| compound | symmetry | case | theory | remark | result |
|---|---|---|---|---|---|
| one Cl atom replacing one O atom in amorphous In-Ga-Zn oxide (In:Ga:Zn atomic ratio 4:2:3) | - | E_F − E_CBM = 0, vs. ½Cl2 and ½O2 | HISS | a learned potential made the glass; not checked against measurements; some of its traps are shallow in r2SCAN, and may ionise in a larger cell | standard deviation over sites of the formation energy (charge -1) 0.80 eV |
| Si(111), with one Cl on each top Si atom | - | etch step F(g) → F (on the site's own Si), with none of the surface's bonds parted (the first reaction of F• near the Si-Si back bond of (*Si)3SiCl), 1.15 nm² cell | HSE06-D3(BJ)//r2SCAN+rVV10 | this method missed its lab check on barriers; another bond may react more easily; its electronic state is in doubt; semilocal DFT tends to lower or remove radicals' barriers; the etchant has already bound at the start; the saddle covers only part of the step; the saddle may be that of another motion | reverse barrier 0.40 eV |
| C-type Y2O3 | - | pair made of germanium on the yttrium site and calcium on the yttrium site, charge +1, spin 1/2, on the Y site with 6 O at a mean 2.28 Å and the Y site with 6 O at a mean 2.28 Å, about C1 symmetry, nucleus: O with 2 Y at 2.23 to 2.29 Å and 1 Ca at 2.38 Å, with the most spin | r2SCAN on HSE06 geometries | in a test radical the isotropic part was over 25% off the all-electron value | isotropic ¹⁷O hyperfine coupling a -87.9 MHz; axial ¹⁷O hyperfine coupling b (A∥ = a + 2b) -116 MHz |
| tetragonal PbTiO3 | P4mm | interstitial Mo | r2SCAN | - | Bader charge of the Mo atom (defect charge +1) 1.27 e; Bader charge of the Mo atom (defect charge 0) 1.09 e |